Simulation summary

crystal & symmetry & case & method & remark & result \\
\hline
PbSn2GeSe2Te2 & Pm & biaxial ε_∥ = -1.6%, (001) plane & DFT (LDA) & - & strain energy 3.634 meV per atom; mean in-plane normal stress in the tension-positive convention -1.230 GPa \\
Zr8LiPdAg2 & I4/mmm & +3% shear strain between [100] and [001] & HSE12 & - & density of states within about 0.4 eV of the Fermi energy 0.411 states/eV per atom; strain energy 3.181 meV per atom; shear stress 1.679 GPa \\
Zn2Cd2Mg2Se3S3 & P1 & - & SevenNet-l3i5 (machine-learned potential) & - & speed of sound (shear waves, polycrystal) 2.016 km/s; Debye characteristic temperature from elastic data 231.3 K \\
Zr3TiSSe7 & P3m1 & - & DFT (LDA) & - & volume 22.0 A^3/atom \\
Cu2Te2Se & C2/m & at the lattice parameters of Ag2Te2Se & PET-MAD-S 1.6 (machine-learned potential) & without LO-TO splitting & highest optical phonon frequency at Γ 116 cm⁻¹ \\
AgAuZnSiTe4 & I-4 & - & DFT-r2SCAN & - & mass density 6.360 g/cc; average nearest-neighbour interatomic distance 2.622 Å; lattice parameter along the a axis 6.106 Å; lattice parameter c 12.73 Å; Au–neighbour distance averaged over the 4 closest atoms 2.723 Å; Ag–neighbour distance averaged over the 4 closest atoms 2.754 Å \\
Cd3Mg2Se5 & I-4m2 & biaxial ε_∥ = +0.5%, (001) plane & DFT-PBEsol & without LO-TO splitting & highest optical phonon frequency at Γ 307 cm⁻¹ \\
InAlBP3 & Cm & +2.4% uniaxial strain along [010] & DFT-PBEsol & - & lattice parameter along the a axis 12.37 Å; lattice parameter b 3.743 Å; lattice parameter c 5.362 Å; mass density 3.640 g/cc; average nearest-neighbour interatomic distance 2.151 Å; minimum distance from Al to its nearest neighbors 2.353 Å \\
NaAsTe2 & R-3m & - & PET-OMat-S (machine-learned potential) & without LO-TO splitting & highest optical phonon frequency at Γ 180 cm⁻¹ \\
RhNb & P2/m & P = 3 GPa & DFT-r2SCAN & - & min. optical phonon freq. at Γ (imag. as negative) 77.15 cm⁻¹ \\
AuLuSi & P63/mmc & at the lattice parameters of LaAuSi & DFT-PBEsol & - & density of states within about 0.2 eV of the Fermi energy 0.440 states/eV per atom; polarization-averaged intraband plasma energy 3.846 eV; basal-plane Drude plasma energy ħω_p 4.043 eV; ω_p ∥ c 3.417 eV; direction-averaged ρλ 18.33 10⁻¹⁶ Ω m²; ρλ perpendicular to the c-axis 18.37 10⁻¹⁶ Ω m² \\
Mo2CGe & R3m & - & MS-B86bl & doubtful: it includes the strain energy of another functional's geometry & E_form -0.04 eV/atom \\
Y4N3 & Pm-3m & - & LAK & - & volume 17.3 A^3/atom \\
Cu2Rb2TeSe & Amm2 & - & TASK & - & computed E_gap 2.22 eV \\
Co2TiGe & Fm-3m & at the lattice parameters of TiCo2Si & PBEsol+SOC & - & density of states within about 0.2 eV of the Fermi energy 0.503 states/eV per atom; largest atomic spin magnetic moment 0.960 μ_B; largest orbital moment magnitude on any atom 0.027 μ_B \\
fcc YH2 & - & - & HISS & - & computed E_gap 0.00 eV \\